DFT results

PBEsol predicts that tetragonal AsCuO₄(110) surface [I4₁md, no. 109] (6.7 Å thick) has a surface energy of 0.48 J m-2.

HISS gives the (110) surface of Ca2Ge3O8 [C2/m] (5.1 Å film) (remark: doubtful: it includes the strain energy of another functional's geometry) a surface energy of 0.85 J m-2.

r2SCAN gives tetragonal Ga₂Y₃Zn(110) surface [P4/mmm, no. 123] (7.4 Å thick) (remark: doubtful: the cell's symmetry or starting geometry may have kept it from a lower structure) a surface energy of 1.15 J m-2.

LDA gives the (100) surface of Zr2Pt2Ga [C2/c] (13.3 Å film) (remark: doubtful: it includes the strain energy of another functional's geometry) a surface energy of 2.38 J m-2.

mBEEF predicts that tetragonal Au₂MgMn(110) surface [P4/mmm, no. 123] (4.5 Å thick) (remark: doubtful: it includes the strain energy of another functional's geometry) has a surface energy of 0.96 J m-2.

PET-MAD-S 1.6 (machine-learned potential) gives cubic CuGaGe(110) surface [F-43m, no. 216] (4.1 Å thick) a surface energy of 0.88 J m-2.

PET-MAD-S 1.6 (machine-learned potential) predicts that monoclinic Cd₄SeTe₄Zn(010) surface [Cm, no. 8] (8.9 Å thick) has a surface energy of 0.29 J m-2.

PBEsol gives tetragonal Ni₃Sn(100) surface [I4/mmm, no. 139] (7.5 Å thick) a surface energy of 1.96 J m-2.

PBEsol gives the (11-20) surface of Al3BN2P2 [P3m1] (6.6 Å film) a surface energy of 0.73 J m-2.

PET-OMAD-S (machine-learned potential) gives monoclinic Ag₆Au₃In₂(001) surface [C2/m, no. 12] (10.1 Å thick) a surface energy of 1.06 J m-2.

MACE-MPA-0+D3(BJ) (machine-learned potential) gives tetragonal Ag₂CaS₄Sn(100) surface [I-42m, no. 121] (9.2 Å thick) a surface energy of 0.82 J m-2.

vdW-DF3-opt2 predicts that tetragonal Co₄Ge₆Mg(001) surface [I-42m, no. 121] (12.9 Å thick) (remark: doubtful: it includes the strain energy of another functional's geometry) has a surface energy of 1.56 J m-2.

r2SCAN predicts that monoclinic GeSc₅Se₅(100) surface [C2/m, no. 12] (17.1 Å thick) has a surface energy of 1.31 J m-2.

PBEsol gives monoclinic IrPdSi₂(010) surface [P2₁/m, no. 11] (3.5 Å thick) a surface energy of 1.87 J m-2.

HISS predicts that the (10-10) surface of Pt2NiAl4 [R-3m] (3.6 Å film) (remark: doubtful: it includes the strain energy of another functional's geometry) has a surface energy of 1.88 J m-2.

PBEsol predicts that tetragonal PtRh₄Ta₅(110) surface [P4/mmm, no. 123] (8.0 Å thick) has a surface energy of 2.95 J m-2.

r2SCAN predicts that rhombohedral Au₂CuZn₄(0001) surface [R-3m, no. 166] (6.8 Å thick) has a surface energy of 1.00 J m-2.

BEEF-vdW predicts that the (110) surface of AuSn4 [I41/a] (4.4 Å film) (remark: doubtful: it includes the strain energy of another functional's geometry) has a surface energy of 0.40 J m-2.

r2SCAN gives monoclinic Pb₂S₃Se₃Sn₄(110) surface [P2/m, no. 10] (7.2 Å thick) a surface energy of 0.24 J m-2.

PBEsol predicts that tetragonal BrNdO(100) surface [P4/nmm, no. 129] (4.0 Å thick) has a surface energy of 0.39 J m-2.

PBEsol predicts that orthorhombic PPdTi(001) surface [Pnma, no. 62] (14.6 Å thick) has a surface energy of 1.93 J m-2.

PET-OMat-S (machine-learned potential) gives tetragonal Cu₂V(110) surface [I4/mmm, no. 139] (8.8 Å thick) a surface energy of 1.93 J m-2.

WC gives hexagonal CaLiSn(11-20) surface [P-6m2, no. 187] (4.9 Å thick) (remark: doubtful: it includes the strain energy of another functional's geometry) a surface energy of 0.80 J m-2.

r²SCAN+D3(BJ)-ATM predicts that tetragonal Mg₃RhSc₄(110) surface [P4/mmm, no. 123] (4.6 Å thick) (remark: doubtful: it includes the strain energy of another functional's geometry) has a surface energy of 1.26 J m-2.